* the reaction Mo(NH2)(PF3)3* → Mo(PF3)3* + NH2* on Mo/N-terminated β-Mo2N(001): RPBE//rev-vdW-DF2 activation barrier from the adsorbed reactant 0.85 eV
* N<sub>2</sub>O* → N<sub>2</sub>* + O* on Ir(111) precovered with 7.8 CO/nm², lateral cell area: 1.03 nm²: optB88-vdW//rev-vdW-DF2 (remark: the same calculation in rev-vdW-DF2 missed its lab check on clean surfaces' barriers; the layer rearranges into a higher form than its reference, and a lower one may exist; the top lies below the separated reactants or products) activation barrier from the adsorbed reactant -0.02 eV
* Al(CH<sub>3</sub>CH(CH<sub>2</sub>)CH<sub>3</sub>)2(CH<sub>2</sub>CHCH<sub>2</sub>)* → Al(CH<sub>3</sub>CH(CH<sub>2</sub>)CH<sub>3</sub>)2* + CH<sub>2</sub>CHCH<sub>2</sub>* on Al-terminated Ni<sub>2</sub>Al<sub>3</sub>(10-11): optB88-vdW//rev-vdW-DF2 (remark: the same calculation in rev-vdW-DF2 missed its lab check) activation barrier from the adsorbed reactant 0.03 eV, energy of the transition state relative to the gas-phase reactant -2.50 eV
* the reaction Al(CH3)2ClF* → Al(CH3)2F* + Cl* on Al/Ru-terminated RuAl(110): RPBE//rev-vdW-DF2 (remark: an adsorbate has partly split) activation barrier from the adsorbed reactant 0.00 eV
* reaction Co(acac)3* → Co(CH3C(O)CHC(CH2)O)(acac)2* + H* on Si-terminated CoSi2(111) precovered with 4.0 I per nm², 1.49 nm² cell, acac: acetylacetonate: optB88-vdW//rev-vdW-DF2 (remark: the same calculation in rev-vdW-DF2 missed its lab check on clean surfaces' barriers) activation barrier from the adsorbed reactant 1.68 eV, energy of the transition state relative to the gas-phase reactant 0.35 eV
* elementary step cyclo[CH(SiCl)CHCHCHCH]* → cyclo[CH(Si)CHCHCHCH]* + Cl* on ScSi(010) (Sc/Si termination, lattice parameters c < a < b): r2SCAN+rVV10//rev-vdW-DF2 (remark: the same calculation in rev-vdW-DF2 missed its lab check) activation barrier from the adsorbed reactant 0.02 eV
* CH<sub>2</sub>F<sub>2</sub>* → CHF<sub>2</sub>* + H* on Rh(100): RPBE//rev-vdW-DF2 (remark: the reactant is unbound in this method, so this means little) activation barrier from the adsorbed reactant 0.77 eV
* splitting of surface-bound CH<sub>3</sub>OH into surface-bound CH<sub>2</sub>OH and one hydrogen adatom on the molybdenum/silicon-terminated (110) face of tetragonal MoSi<sub>2</sub>: rev-vdW-DF2 (remark: this method missed its lab check; the barrier may be too low, as DFT didn't follow the whole path) activation barrier from the adsorbed reactant 1.29 eV, energy of the transition state relative to the gas-phase reactant 0.41 eV
* surface reaction CH<sub>3</sub>NH_ads → CH<sub>3</sub>_ads + NH_ads over Pt(111): optB88-vdW//rev-vdW-DF2 (remark: the same calculation in rev-vdW-DF2 missed its lab check) activation barrier from the adsorbed reactant 1.82 eV
* reaction Ru(dmbd)(CO)3* → Ru(CH3C(CH2)C(CH2)CH2)(CO)3* + H* on Ru(10-15) precovered with 1.2 dmbd per nm², 1.69 nm² cell, dmbd: 2,3-dimethylbutadiene: rev-vdW-DF2 (remark: this method missed its lab check on clean surfaces' barriers; an adsorbed state may be short-lived) activation barrier from the adsorbed reactant 0.76 eV
* reaction Si<sub>3</sub>H<sub>8</sub>* → SiH<sub>3</sub>SiH<sub>2</sub>* + SiH<sub>3</sub>* on Co/Si-terminated CoSi(100) precovered with 2.6 acac per nm², 1.56 nm² cell, acac: acetylacetonate: optB88-vdW//rev-vdW-DF2 (remark: the same calculation in rev-vdW-DF2 missed its lab check on clean surfaces' barriers; an adsorbate has partly split; it may split as it lands) activation barrier from the adsorbed reactant 1.03 eV
* reaction SiCl* → Cl* + Si* on Ni-terminated δ-Ni2Si(100) (axes b < a < c) precovered with 15.3 Si per nm², lateral cell area: 1.05 nm²: optB88-vdW//rev-vdW-DF2 (remark: the same calculation in rev-vdW-DF2 missed its lab check on clean surfaces' barriers; the surface itself rearranges; the barrier may be too high, as the path starts above the reactants' lowest state) activation barrier from the adsorbed reactant 0.93 eV